Calculated properties

compound; space group; system; theory; result
BaSr2RhIn; P4/mmm; -; DFT (r2SCAN); "absorption cross section per unit volume of a small sphere in water from 400 to 700 nm 26 μm²/μm³; absorption cross section per unit volume of a small sphere in water from 700 to 1350 nm 9.5 μm²/μm³"
Rb2Li2CeTe4; C2/m; -; r²SCAN+rVV10; splitting of the top two valence bands 0.00 eV
K2Tl2Te2Se; C2/m; -; r²SCAN+rVV10; "real dielectric function ε_1(633 nm) 3.7; dielectric loss factor ε″ at 633 nm wavelength 3.5"
Ru2RhPt6; C2/m; -; DFT (r2SCAN); "elastic modulus c44 78.6 GPa; elastic modulus c55 95.2 GPa; elastic modulus c66 116 GPa; elastic modulus c15 -20.5 GPa; elastic modulus c25 27.9 GPa; elastic modulus c35 -10.0 GPa"
BaPd8As4; I4/m; -; DFT (r2SCAN); "intraband plasma frequency 3.17 eV; v_F,rms 4.16 ×10⁵ m/s; ρλ 22.6 ×10⁻¹⁶ Ω m²; minimum unscreened plasma frequency 3.14 eV; max. plasma freq. 3.19 eV; product of bulk resistivity and mean free path (ρ_0λ) along the optimal axis 22.4 ×10⁻¹⁶ Ω m²"
NiIr; C2/m; iridium-193 Mössbauer spectra; DFT (r2SCAN); δ_IS (Ir, rel. to Ir metal) 0.65 mm/s
Rb2KIrF6; C2/m; -; DFT (r2SCAN); "occupation n_2p per F atom 5.7; occupied F 2p band center relative to the valence band maximum -4.85 eV"
RuI2Br; Ama2; ruthenium-99 Mössbauer spectra; r²SCAN+rVV10; "δ_IS (Ru, rel. to Ru metal) -0.74 mm/s; quadrupolar coupling constant at the Ru nucleus 0.25 mm/s; EFG tensor eigenvalue V_zz for Ru 3.24 ×10²¹ V/m²; EFG asymmetry parameter η at the Ru site 0.58"
Zr5S8; C2/m; -; DFT (r2SCAN); "G-modulus 41.5 GPa; Young's modulus E 104 GPa; Poisson ratio 0.25; ρ_calc 4.20 g/cm3; inverse volume compressibility 68.9 GPa; universal elastic anisotropy (A_U) 0.17"
NiAs2O; P21/m; -; DFT (r2SCAN); "mean Ni Bader volume 13.5 Å³; mean As Bader volume 23.2 Å³; mean O Bader volume 14.6 Å³"
Sr2LaIr9; R-3m; -; DFT (r2SCAN); "ε″ (interband, 3 eV) 16; ε″ (interband, 5 eV) 8.9"
La4Pd10In21; C2/m; -; DFT (r2SCAN); "occupation n_5s per In atom 1.1; band center ε_5s − E_F of occupied In states -5.70 eV; occupation n_5p per In atom 2.0; band center ε_5p − E_F of occupied In states -3.12 eV"
Sc3Ag2Al4; C2/m; -; DFT (r2SCAN); "mean Sc Bader volume 12.2 Å³; mean Ag Bader volume 28.0 Å³; mean Al Bader volume 18.9 Å³"
BaAgAuS2; Cmme; -; r²SCAN shifted to the HSE06 gap; "zero-frequency electronic refractive index 2.69; high-frequency relative permittivity 7.22; optical constant n at 589 nm 2.97; birefringence Δn at long wavelengths 0.212; birefringence value (Δn) at λ = 589 nm 0.359; direct absorption edge (α = 1 μm⁻¹) 2.29 eV"
Sr3LaSb3; Cc; -; r²SCAN+rVV10; "Pugh's ductility index (B/G) 1.57; v_l 3.79 km/s; transverse speed of sound 2.23 km/s; v_m 2.47 km/s; T_Debye 226 K; minimal lattice thermal conductivity (k_min) 0.43 W/mK"
CdRhNpO6; P-31c; -; DFT (r2SCAN); "density of states effective mass for electrons 8.5 m0; electron effective density of states (Nc) at room temperature 6.2e+20 cm⁻³; CB1–CB2 separation within the CBM spin channel 0.00 eV; hole mass 1.8 m0; valence band DOS mass 1.9 m0; effective valence band density of states (300 K) 6.7e+19 cm⁻³"
Ir2ZrAl; P4/mmm; -; DFT (r2SCAN); "Al quadrupolar coupling constant C_Q (absolute value) 1.57 MHz; frequency of the uppermost Al NQR line 0.470 MHz"
Ag2HgMnCl6; R3; -; r²SCAN+U+rVV10; "energy above the hull (EAH) 43 meV atom⁻¹; ρ_calc 4.93 g/cm3; formation enthalpy with spin-orbit coupling -0.922 eV per atom"
C20H28CuN10O8; P-1; -; r²SCAN+rVV10; bulk elastic modulus 17 GPa
C40 TaGe2; P6422; -; DFT (r2SCAN); density of states at the Fermi level with spin-orbit coupling 0.36 per eV per atom
MgAl2VO6; P1; -; r²SCAN+U; cell volume per atom 9 Å³/atom
Ba2PdAgAl6; R-3m; -; DFT (r2SCAN); "Pd quadrupolar coupling constant C_Q (absolute value) 3.83 MHz; frequency of the uppermost Pd NQR line 1.15 MHz; EFG tensor eigenvalue V_zz for Ag -0.46 ×10²¹ V/m²; EFG asymmetry parameter η at the Ag site 0.00; EFG tensor eigenvalue V_zz for Al -2.50 ×10²¹ V/m²; EFG asymmetry parameter η at the Al site 0.54"
CsNaNpCl6; P-31c; -; r²SCAN+rVV10; "absolute local spin moment on Np including SOC 2.72 Bohr magnetons; total m_s (with SOC) 2.87 μB per formula unit"
Mg3TiPt2; Fd-3m; -; DFT (r2SCAN); "R at λ = 450 nm 57 %; R at λ = 550 nm 61 %; R at λ = 633 nm 60 %; R at λ = 650 nm 60 %"
BaAsO3; P1; -; DFT (r2SCAN); "Pugh's ductility index (B/G) 1.74; v_l 3.21 km/s; transverse speed of sound 1.83 km/s; v_m 2.03 km/s; T_Debye 229 K; minimal lattice thermal conductivity (k_min) 0.55 W/mK"
PrSiP3; Pna21; -; DFT (r2SCAN); "elastic modulus c44 37.3 GPa; elastic modulus c55 39.3 GPa; elastic modulus c66 36.2 GPa"
Ti4MoC5; R-3m; -; DFT (r2SCAN); "lightness in the CIE L*a*b* color space 72; colour parameter a* 1; CIELAB b* -3; chroma (C*_ab) 3"
C11H12ClN3S2; P-1; -; r²SCAN+rVV10 shifted to the HSE06 gap; "zero-frequency electronic refractive index 1.91; high-frequency relative permittivity 3.64; optical constant n at 589 nm 2.00; birefringence Δn at long wavelengths 0.566; birefringence value (Δn) at λ = 589 nm 0.716; Abbe coefficient 11"
SrCaCuGa; Amm2; -; DFT (r2SCAN); "occupation n_3d per Cu atom 9.8; band center ε_3d − E_F of occupied Cu states -3.03 eV; occupation n_4s per Ga atom 1.6; band center ε_4s − E_F of occupied Ga states -6.08 eV; occupation n_4p per Ga atom 3.4; band center ε_4p − E_F of occupied Ga states -1.57 eV"
BaSrMnCu2As2O2; I4mm; -; DFT (r2SCAN); "occupation n_4s per As atom 1.7; band center ε_4s − E_F of occupied As states -11.00 eV; occupation n_4p per As atom 4.4; band center ε_4p − E_F of occupied As states -2.88 eV; occupation n_2p per O atom 5.2; band center ε_2p − E_F of occupied O states -4.08 eV"
CuNpTiS4; Imma; -; hybrid DFT (HSE06); theoretical energy gap 0.0 eV
Np(PO4)Cl; C2/m; -; r²SCAN+U; "minimum phosphorus–oxygen bond distance d_min 1.51 Å; minimum neptunium–oxygen bond distance d_min 2.20 Å; minimum neptunium–chlorine bond distance d_min 2.69 Å"